Simulation summary

Within LDA, Cs2TiF2Cl4 [C2/m] is found to have a volume of 25.0 Å³/atom.

Within vdW-DF2, CsOsBr6 [R-3m] is found to have a volume of 38.5 Å³/atom.

Pb4SSeTe2 [C2/m] was studied in SevenNet-0 (machine-learned potential), where its volume equals 32.0 Å³/atom.

Within PBEsol, Nb6MoRu [Pmmm] is found to have a volume of 16.6 Å³/atom.

NiFe3O6 [Cmmm] (uniaxial strain ∥ [001]: -4.5%) was studied in PBEsol (remark: doubtful), where its volume equals 9.2 Å³/atom.

Within PET-MAD-S 1.6 (machine-learned potential), LiGeBiSe3 [Pm] is found to have a volume of 24.3 Å³/atom.

Within PET-OMat-S (machine-learned potential), La2Ni3MnPb4 [P-4m2] (remark: not the ground state) is found to have a volume of 22.7 Å³/atom.

AgHg2AlS4 [I-42m] was studied in HSE06, where its volume equals 23.6 Å³/atom.